boundary diffusion of Cr in hcp Ru along the (10-12)[1-210] symmetric tilt boundary; RPBE (remark: the same calculation in r2SCAN missed its lab check); relative energy of substitutional Cr, referenced to the most stable Cr state there 0.00 eV; energy of the Cr_Ru–v_Ru pair above the most favourable Cr configuration there 1.50 eV; energy of the Cr interstitial/interstitialcy relative to the lowest-energy Cr configuration there 2.91 eV